{"compound": "amorphous In-Ga-Zn-O (In:Ga:Zn = 1:2:1)", "system": "In atom (neighbours O at 2.07, 2.12, 2.21, 2.23, 2.24 and 2.40 Å; nearest metal Ga at 3.03 Å; 2.66 Å from the defect) at interstitial H (charge +1; as a hydroxyl; nearest metals In at 2.7 Å, Ga at 2.9 Å, In at 2.9 Å, Ga at 3.2 Å and Ga at 3.3 Å)", "method": "HSE06 on r²SCAN geometries", "remark": "such values missed their lab check, which had only other elements; a learned potential made the glass; includes a lasting rearrangement of the glass; the sign means little, as η is near 1", "nuclear quadrupole interaction constant C_Q(¹¹⁵In) [MHz]": 180, "quadrupolar asymmetry": 0.90}
{"compound": "aqueous cleavage of the Si-N bond of Si(OH)2-NH in the ring Si(OH)2NH(SiH2NH) (a cluster model of silicon nitride) by HF with H3O⁺", "system": "explicit solvation by 3 extra waters, 1 molar etchant in preassociated form, associative channel", "method": "ωB97M-V/SMD//B3LYP-D4", "remark": "this method missed its lab check; in ωB97M-V/SMD it lies below a neighboring minimum, so is no barrier from that side", "G(TS1) − ΣG(isolated reactants) at 25 °C (Si–F bond formation and 2 H transfers) [kJ mol⁻¹]": -11.6}
{"compound": "clean (111) surface of platinum", "system": "one impact of a neutral 4 eV Xe atom, approach at 45° from perpendicular, extrapolated incoming path passing two first-layer Pt atoms at 0.94 and 1.90 Å, target temperature 0 K, depth increasing inward from the highest host atom", "method": "r²SCAN molecular dynamics", "remark": "one trajectory, not a mean", "depth of the incident particle at 137.1 fs [Å]": -2.12, "depth of the incident particle at 173.1 fs [Å]": -2.10, "depth of the incident particle at 245.1 fs [Å]": -2.62, "depth of the incident particle at 311.1 fs [Å]": -3.30, "depth of the incident particle at 347.1 fs [Å]": -3.69, "depth of the incident particle at 419.1 fs [Å]": -4.42}
{"compound": "(33-61) twin in WC-type MoP", "method": "PBEsol", "remark": "not checked against measurements", "work of separation per unit area [J/m^2]": 3.54}